Simulation summary

Rb₂ICl (Amm2, #38)
functional: PBEsol+D3(BJ)
remark: doubtful: it includes the strain energy of another functional's geometry
energy relative to the composition-weighted average of RbI and RbCl in their P63/mmc forms: 21.20 meV/atom

Ca4Po3Te (Pm-3m)
functional: DFT (PBEsol)
remark: doubtful
ε(0): 13.5

NbAg₂LiSe₃S (Cm, #8)
functional: r2SCAN meta-GGA
electron effective mass m*: 1.24 m₀

Si₅C (P-6m2, #187), [1-100] axis strained uniaxially by -3%
functional: MEAM (force field)
average volume per atom: 16.4 Å3/atom

Cd₃HgSeTe₃ (R3m, #160)
functional: CAM-B3LYP
average volume per atom: 33.9 Å3/atom

Sn3Pb2Si3 (P3m1), +1% biaxial strain in the (10-10) plane, other dimensions held
functional: PBEsol+D3(BJ)
strain energy E_s: 2.258 meV/atom
mean in-plane stress σ_∥ (positive = tensile): 1.188 GPa

ZnRhIr₂ (Pmm2, #25)
functional: r²SCAN+SOC
average volume per atom: 13.9 Å3/atom

ZnSr₂PAs (P2₁/m, #11)
functional: HSE06 hybrid DFT
ΔE_f: -1.01 eV atom⁻¹